Simulation summary

compound  symmetry  method  net magnetization [μB/atom]
K34Cd5SiO24  P31m  DFT (r2SCAN)  0.00
BaSr2Cu6Al3  No. 164  DFT (r2SCAN)  0.00